We ran r²SCAN-D4//ωB97X-D3(BJ) on the gas-phase dissociative ionization e⁻ + In(NHMe)3 → In(NHMe)2 + NHMe⁺ (rearranged) + 2 e⁻ (remark: not checked against measurements) and found that its thermochemical onset at 0 K is 8.48 eV. We ran CCSD(T)//ωB97X-D3(BJ) on the gas-phase dissociative electron attachment e⁻ + Si(vinyl)Cl3 → SiCl3 + C2H3⁻ (remark: not checked against measurements) and found that its thermochemical onset at 0 K is 3.66 eV. When the gas-phase dissociative electron attachment e⁻ + Pd(allyl)(NH2) → Pd(NH2)⁻ + allyl is calculated with r²SCAN-D4//ωB97X-D3(BJ) (remark: not checked against measurements), the thermochemical onset at 0 K is 1.61 eV. We ran B2GP-PLYP-D3(BJ)//ωB97X-D3(BJ) on the gas-phase dissociative electron attachment e⁻ + MeCN → CMe⁻ + N (parent molecule: acetonitrile) (remark: not checked against measurements) and found that its thermochemical onset at 0 K is 8.76 eV. When the gas-phase DEA reaction SbFCl2 + e⁻ → SbFCl + Cl⁻ is calculated with PBE0-D3(BJ)//ωB97X-D3(BJ) (remark: not checked against measurements), the thermochemical onset at 0 K is -0.04 eV. We ran ωB97M-V//ωB97X-D3(BJ) on the gas-phase ion-pair formation e⁻ + RhI4 → RhI3⁺ (rearranged) + I⁻ + e⁻ (remark: not checked against measurements; a ground state's spin is unsure) and found that its thermochemical onset at 0 K is 6.91 eV. We ran ωB97M-V//ωB97X-D3(BJ) on the gas-phase ion-pair formation e⁻ + Si(allyl)H3 → SiH3⁻ + allyl⁺ + e⁻ (remark: not checked against measurements) and found that its thermochemical onset at 0 K is 9.66 eV. We ran ωB97M-V//ωB97X-D3(BJ) on the gas-phase dissociative electron attachment e⁻ + AlHBr → AlBr + H⁻ (remark: not checked against measurements) and found that its thermochemical onset at 0 K is 0.60 eV. We ran ωB97M-V//ωB97X-D3(BJ) on the gas-phase reaction e + W(NH2) → W⁺ + NH2 + 2e (remark: not checked against measurements; a ground state's spin is unsure) and found that its thermochemical onset at 0 K is 11.54 eV. When the gas-phase DEA reaction SF2Cl + e⁻ → SF2 + Cl⁻ is calculated with PBE0-D3(BJ)//ωB97X-D3(BJ) (remark: not checked against measurements), the thermochemical onset at 0 K is -2.17 eV. We ran CCSD(T)//ωB97X-D3(BJ) on electron ionization of gaseous MoO2Cl(NH2) with neutral loss of MoO2Cl to leave NH2⁺ and 2 free electrons (remark: not checked against measurements; some of this molecule's thresholds have a large triples correction) and found that its thermochemical onset at 0 K is 15.05 eV. We ran B2GP-PLYP-D3(BJ)//ωB97X-D3(BJ) on the gas-phase DEA reaction SiCl3(NH2) + e⁻ → SiCl2(NH2) + Cl⁻ (remark: not checked against measurements) and found that its thermochemical onset at 0 K is 1.17 eV. We ran PBE0-D3(BJ)//ωB97X-D3(BJ) on the gas-phase DEA reaction SiFClBrI + e⁻ → SiFClBr + I⁻ (remark: not checked against measurements) and found that its thermochemical onset at 0 K is 0.14 eV. When the gas-phase dissociative ionization e⁻ + ZrCpH → ZrH + Cp⁺ + 2 e⁻ is calculated with r²SCAN-D4//ωB97X-D3(BJ) (remark: not checked against measurements; a ground state's spin is unsure), the thermochemical onset at 0 K is 12.66 eV. When the gas-phase dissociative electron attachment e⁻ + Si(vinyl)F2 → SiF2⁻ + C2H3 is calculated with B2GP-PLYP-D3(BJ)//ωB97X-D3(BJ) (remark: not checked against measurements), the thermochemical onset at 0 K is 1.88 eV. We ran r²SCAN-D4//ωB97X-D3(BJ) on the electron-induced dipolar dissociation of gaseous ZrHCl2 into H⁻ and ZrCl2⁺ (remark: not checked against measurements) and found that its thermochemical onset at 0 K is 9.52 eV.